Simulation summary

At the r2SCAN, from the Fermi surface level, the La-Y-Mg compound LaYMg6 in No. 166 shows an average plasma frequency ω_p of 3.93 eV.
At the r2SCAN+rVV10 level, Na5P3O10·6H2O in No. 2 shows a lowest optical phonon frequency at Γ of 46 cm^-1, a maximum zone-center phonon frequency with LO-TO splitting of 3812 cm^-1 and an out-of-plane ε_0 of 4.30.